With ωB97M-V//r2SCAN+rVV10, we obtain for the reaction O-H* + HfI4 → O-HfI3* + HI on β-Si3N4(0001) with 6.0 OH and 6.0 NH per nm² (1.50 nm² cell) (remark: r2SCAN+rVV10 missed its lab check on barriers; a lower path may exist; the slab has a lower form) a transition-state energy (relative to the separated reactants) of 0.01 eV.
Calculations on NaCl-type AlN with 8.33% Ca and 8.33% Zr substitution on the cation sublattice (stress-free, Al40Ca4Zr4N48 SQS supercell, one configuration) with DFT (LDA) (remark: not checked against measurements) yield a lattice constant a of 4.150 Å.
Calculations on perovskite-structured CaGeO3 (Pnma, stress-free, axes a_pc ≤ b_pc ≤ c_pc) with r2SCAN+rVV10 (remark: this method missed its lab check) yield a soft-mode frequency along a of 225 cm-1, a soft-mode frequency along b of 290 cm-1, a soft-mode frequency along c of 290 cm-1, a soft-mode share of the ionic permittivity along a of 0.25, a soft-mode share of the ionic permittivity along b of 0.25 and a soft-mode share of the ionic permittivity along c of 0.25.
Calculations on the Si-terminated fluorite CoSi2(111) / 4 atomic planes of bcc W(110) / Si-terminated fluorite CoSi2(111) junction (bottom-to-top order, 8:15:8 commensurate interface supercell (surface cells per layer), max. strain 3.4%, layer-to-layer twist of close-packed rows 5°, then 5°, top and bottom electrodes aligned) with RPBE (remark: the same calculation in r2SCAN missed its lab check; an idealized interface) yield a work of adhesion (between the W and the upper CoSi2) of 3.09 J/m².
With ωB97X-D3(BJ), we obtain for gaseous MgEt(NH2)⁻ (doublet, anion of: amido(ethyl)magnesium) a Mg-C distance (center to ligand) of 2.156 Å, a Mg-N distance of 1.956 Å and a C-Mg-N angle of 121 degrees.
With DFT-r2SCAN, we obtain for interstitial H in amorphous InGaZnO4 of low density (4.75 g/cm³) (168-atom sample no. 2) (remark: a learned potential made the glass; the activation energy is too high, to judge by measurements) a long-range migration barrier from the deepest site (charge +1) of 1.65 eV.
Calculations on a free-standing (100) slab, 1.1 nm thick, of cubic molybdenum (Im-3m, no. 229) (7 atomic planes, ordered array of 10.1 F adatoms per nm² on the upper surface, at 300 K, current flow in the [001] direction) with RPBE on rescaled r2SCAN geometries (remark: not checked against measurements) yield a ballistic conductance per width (Fermi level shifted by -0.2 eV) of 11.8 G₀/nm, a ballistic conductance per width (Fermi level shifted by -0.1 eV) of 12.1 G₀/nm, a ballistic conductance per width (Fermi level shifted by +0.1 eV) of 13.6 G₀/nm and a ballistic conductance per width (Fermi level shifted by +0.2 eV) of 13.4 G₀/nm.
With B2GP-PLYP-D3(BJ)//ωB97X-D3(BJ), we obtain for the gas-phase dissociative ionization e⁻ + MgBr(OH) → MgBr⁺ + OH + 2 e⁻ (remark: not checked against measurements) a thermochemical threshold energy at 0 K of 12.21 eV.